Computed values

SrAgAuSiTe₃Se (P1) / r²SCAN (remark: doubtful: the cell and its end members may not have kept one structure) / formation energy referenced to the P1 phases of SrAg₂SiTe₃Se and SrAu₂SiTe₃Se: -2.045 meV atom⁻¹